DFT results

Crystal & Space group & Case & Theory & Remark & Result \\
\hline
OH-terminated amorphous Al$_{2}$O$_{3}$ (7.2 OH nm⁻²) & - & F atom (in F2S; bonded to S; one of 2 alike) of reacted SF4 (split into F2OS (with O from the slab, with no bond to the surface), HF (with H from the slab, with no bond to the surface) and F (on Al)), surface concentration Γ = 0.90 nm⁻² & r²SCAN+rVV10 & one small patch, and a learned potential made the glass; the surface is metastable, as it has a lower form; other products may be lower & bond length F-S 1.60 Å; height above the adsorbate-free surface's top heavy atom 0.8 Å \\
Mo(110), with half a layer of O in threefold hollows (2×1) & - & surface Mo atom (bonded to O and 10 Mo, and to O and C of the adsorbate; 1.1 Å below the adsorbate-free surface's top heavy atom) beside intact adsorbed Mo(CO)6, coverage 0.89 per nm² & r²SCAN on r²SCAN+rVV10 geometries & at best metastable, as a reacted form is lower & Bader charge of Mo (ground state) 0.66 e; Bader charge of Mo (with the core hole, counting its charge) 0.20 e \\
α-cristobalite SiO$_{2}$(101) with a single-silanol density of 4.9 × 10^14 cm⁻² & - & etch step (*O)2SiF2 + HF(g) + HF(g) → (*O)SiF3 + *OH + HF(g) (HF breaking the Si-O back bond, with a second HF as the proton's relay; once the site has reacted with 1 HF), 1.63 nm² surface cell & transition-state theory on ωB97M-V//r²SCAN+rVV10 with a CCSD(T) cluster correction & r2SCAN+rVV10 missed its lab check on barriers; a higher saddle may lie on the way & log10 of the rate constant of crossing the barrier in s⁻¹ (from the adsorbed state, 25 °C) -14.8; log10 of the rate constant of crossing the barrier in s⁻¹ (from the adsorbed state, 250 °C) -3.5; log10 of the rate constant of crossing the barrier in s⁻¹ (from the adsorbed state, 600 °C) 2.4 \\
the gas-phase dissociative electron attachment e⁻ + Ti(OMe) → Ti⁻ + OCH3 & - & - & B2GP-PLYP-D3(BJ)//ωB97X-D3(BJ) & not checked against measurements; a ground state's spin is unsure & thermochemical threshold energy at 0 K 3.96 eV \\
3C-SiC & F-43m & Zr$_{Si}$, uncharged & PBEsol (partly with r²SCAN force constants) + T-matrix and Boltzmann transport & the same calculation in r2SCAN missed its lab check; may not be converged in the phonon mesh; from a small supercell, whose images affect the defect strongly & lattice thermal conductivity at 300 K (1e17 defects/cm³) 478 W/(m K); lattice thermal conductivity at 300 K (1e18 defects/cm³) 448 W/(m K); lattice thermal conductivity at 300 K (1e19 defects/cm³) 351 W/(m K); lattice thermal conductivity at 300 K (1e20 defects/cm³) 192 W/(m K) \\
Sb-substituted 4H-SiC (P63mc, 6.25% of C atoms replaced, dopant density 3.0×10²¹ cm⁻³) & - & periodic array of neutral dopants, site beside 4 Si (hexagonal), at the undoped r2SCAN lattice, site symmetry 3m & r²SCAN & not checked against measurements; another form is close in energy, and other methods may prefer it & mean linear lattice strain if the cell were freed 2.415 %; lattice strain along c if the cell were freed 2.688 %; lattice strain perpendicular to c if the cell were freed 2.278 %; linear lattice strain per dopant density 7.98 Å³; theoretical change in the band gap from the dopants' lattice strain alone -0.016 eV \\
a-InZnO (In:Zn = 1:2) & - & Zn atom (neighbours O at 1.88, 1.90 and 1.90 Å; nearest metal Zn at 2.83 Å; 2.55 Å from the defect) at an O vacancy (charge +2; the missing O was bonded to 3 In and 1 Zn; nearest metals In at 2.3 Å, Zn at 2.5 Å, In at 2.7 Å, In at 3.2 Å and In at 3.3 Å) & HSE06 on r²SCAN geometries & such values missed their lab check; a learned potential made the glass & quadrupole coupling C_Q of ⁶⁷Zn 56.2 MHz; field-gradient asymmetry η 0.19 \\
restructured model of amorphous Si$_{3}$N$_{4}$ containing NH$_{2}$ and NH & - & one impact of a neutral 15 eV Ar atom, incident along the normal, aimed at a point 0.1 Å from the middle of the widest gap between the top atoms, on a line that passes 1.87 Å from H 2.1 Å below the top and 0.54 Å from N 3.1 Å below the top, slab at 0 K, depths below the host's highest atom, negative above it & r²SCAN molecular dynamics & one trajectory, not a mean; a learned potential made the glass & distance from the projectile to its nearest atom (at 63.9 fs) 2.40 Å; distance from the projectile to its nearest atom (at 91.5 fs) 2.44 Å; distance from the projectile to its nearest atom (at 172.5 fs) 2.30 Å; distance from the projectile to its nearest atom (at 222 fs) 3.01 Å; distance from the projectile to its nearest atom (at 272.6 fs) 2.70 Å; distance from the projectile to its nearest atom (at 337.5 fs) 3.28 Å \\
the reaction NH3* + I* → NH2* + HI* on Al/Rh-terminated RhAl(110) & - & - & rev-vdW-DF2 & - & N-H distance in the transition state (breaking bond) 2.04 Å; H-I distance in the transition state (forming bond) 1.69 Å; magnitude of the transition state's imaginary frequency (rigid slab) 95 cm-1; net Bader charge on the adsorbate in the transition state -0.51 e; zero-point correction to the forward barrier -0.18 eV \\
reaction Ru(chd)(CO)3* → Ru(CO)3* + chd* on Ru(0001) & - & chd: 1,3-cyclohexadiene & harmonic transition-state theory on optB88-vdW//rev-vdW-DF2 & the same calculation in rev-vdW-DF2 missed its lab check on barriers; only an estimate, as no saddle converged & log10 of the forward rate constant in s⁻¹ (200 °C) -1.4; log10 of the forward rate constant in s⁻¹ (300 °C) 1.2; log10 of the forward rate constant in s⁻¹ (400 °C) 3.1; log10 of the backward rate constant in s⁻¹ (300 °C, per site at unit coverages) -5.8; log10 of the reaction probability per collision from the gas (300 °C) 0.0 \\
solid Al(C7H9N)Cl3 (C7H9N has SMILES Cc1cncc(C)c1) & - & molecular crystal, P-1 symmetry, primitive-cell Z = 2, hypothetical structure with the Ga analogue as template & rev-vdW-DF2 & this method missed its lab check on differences between like compounds & change in zero-point energy on sublimation -3.7 kJ/mol \\
BaPt2Ga2 & P21/c & r2SCAN structure, axes b < c < a & LAK + Boltzmann transport with a constant relaxation time & the same calculation in r2SCAN missed its lab check on Hall coefficients for a constant mean free path; a component's sign depends on the scattering that is assumed; so anisotropic that a polycrystal's value can lie far from the mean & ordinary weak-field Hall coefficient at 295 K (negative if electron-like) (averaged over directions) 9.58 ×10⁻¹⁰ m³/C \\
rammelsbergite (NiAs2) & Pnnm & r2SCAN structure, axes c < a < b & LAK & - & mean Fermi velocity 5.64 ×10⁵ m/s \\
reaction Ti(CH3)Cl3(g) + 7/6 Si3H8(g) → TiSi2(s) + 3/2 SiCl2(g) + 25/6 H2(g) + CH4(g) & - & - & rev-vdW-DF2 & this method missed its lab check, putting depositions too far uphill & electronic reaction energy 0.37 eV; reaction free energy with each gas at 1 bar (200 °C) -2.01 eV; reaction free energy with each gas at 1 bar (300 °C) -2.47 eV; reaction free energy with each gas at 1 bar (400 °C) -2.93 eV \\
Hf$_{0.5}$Zr$_{0.5}$O$_{2}$:Sr (Pca2₁, 3.12% cation-site substitution, 1.56% of O sites vacant for charge balance) & - & (001) film, 0% epitaxial strain, one Zr$_{16}$Hf$_{15}$SrO$_{63}$ SQS supercell & PBEsol & not checked against measurements & lattice constant a 5.253 Å; lattice constant b 5.040 Å; lattice constant c 5.080 Å \\
amorphous In-Ga-Zn oxide (In:Ga:Zn = 1:3:2) & - & H atom (of a hydroxyl; nearest O at 0.984 and 1.89 Å; its O has Zn at 2.01 Å (which has 4 O), Ga at 2.03 Å (4 O)) at interstitial H (charge -1; as a hydroxyl; nearest metals Zn at 2.6 Å, Ga at 2.6 Å, Ga at 2.7 Å, In at 3.3 Å and In at 3.3 Å) & r²SCAN & such values missed their lab check, which had only other elements; a learned potential made the glass; metals trap two of the electrons, and in HSE06 such forms are almost never as stable as charge +1 & quadrupole coupling C_Q of ²H 0.239 MHz; field-gradient asymmetry η 0.04 \\
vacant O site near the boundary between non-crystalline SiO$_{2}$ and non-crystalline InGaZnO$_{4}$ (model 2) & - & a-SiO$_{2}$ side, 0.4 Å from interface 1, local coordination 2 In + 1 Si & TASK & one site in one model; a metastable level in HSE06; includes a wider rearrangement of the stack; the same calculation in HSE06 missed its lab check & transition level above valence band of amorphous InGaZnO4 (+2/+1) 1.00 eV; transition level above valence band of amorphous InGaZnO4 (+1/0) 0.63 eV \\
a-InGaO (In:Ga = 3:1) & - & O atom (bonded to 3 In and 1 Ga; to 2 In and 1 Ga without the defect; 3.02 Å from the defect) at an O vacancy holding one H (charge -1; as H on metal; the missing O was bonded to 3 In and 1 Ga; nearest metals In at 2.1 Å, Ga at 2.2 Å, In at 2.5 Å, In at 2.7 Å and In at 3.7 Å) & HSE06 on r²SCAN geometries & such values missed their lab check; a learned potential made the glass; it may ionize in a larger cell; metals trap two of the electrons, and in HSE06 such forms are almost never as stable as charge +1 & quadrupole coupling C_Q of ¹⁷O -4.00 MHz \\
bare NiAl(110) & - & surface Al atom (bonded to 6 Ni and 4 Al, and to O of the adsorbate; level with the adsorbate-free surface's top heavy atom; one of 2 alike) beside intact adsorbed OH, coverage 1.08 per nm² & PBEsol ΔSCF on r²SCAN+rVV10 geometries & its lab check passed, but had no case like this & core-level Al 2p3/2 binding-energy shift (relative to the substrate's own line) 0.47 eV \\
interstitial O in amorphous In-Ga-Zn oxide (In:Ga:Zn = 2:1:1) & - & at a site where it rests at charge 0 as a peroxide ion, with O bonded to Zn at 2.09 Å, Zn at 2.13 Å, In at 2.36 Å, and O bonded to Ga at 1.95 Å, Zn at 2.08 Å, In at 2.36 Å, Fermi level at the conduction band minimum, against ½O2 & DD-PBE0 & a learned potential made the glass; not checked against measurements, and a related check on crystals missed; one site in one model & formation energy (charge 0) 0.88 eV \\
gas-phase dissociation AsHEt → AsEt + H & - & - & CCSD(T)//ωB97X-D3(BJ) & not checked against measurements & bond dissociation energy at 0 K 2.88 eV \\
amorphous InGaZnO$_{4}$ (a-InGaZnO$_{4}$) & - & O atom (neighbours Ga at 1.83 Å (which has 4 O), In at 2.11 Å (6 O), In at 2.18 Å (5 O)), defect-free, melt-quenched sample 8, broadened by 1 eV, energy scale aligned to the experimental peak of ZnO & r²SCAN with a full core hole & such values missed their lab check; a learned potential made the glass & onset of the O K-edge absorption (where the cross-section reaches 0.25 Mb) 531.59 eV; centroid of the O K-edge absorption (over 528 to 548 eV) 538.55 eV; peak energy of the O K-edge absorption (1st of 2 peaks) 533.1 eV; peak energy of the O K-edge absorption (2nd of 2 peaks) 537.4 eV \\
hexagonal La2O3 & P-3m1 & C on O's site, in its lowest form at each charge & r²SCAN & not checked against measurements & lowest principal value of the elastic dipole (positive if it expands the crystal) (charge -2, Fermi level at the valence band top) 7.3 eV; middle principal value of the elastic dipole (positive if it expands the crystal) (charge -2, Fermi level at the valence band top) 10.6 eV; highest principal value of the elastic dipole (positive if it expands the crystal) (charge -2, Fermi level at the valence band top) 10.6 eV \\
Bi-substituted 3C-SiC (F-43m, 1.56% of the C sublattice, dopant concentration 7.6×10²⁰ cm⁻³) & - & periodic dopants in charge state q = 0, undoped lattice parameters from r2SCAN, w/o SOC & TASK on r²SCAN geometries & the same calculation in HSE06 missed its lab check & optical effective mass of the electrons 0.315 m_e; unscreened plasma energy 1.82 eV \\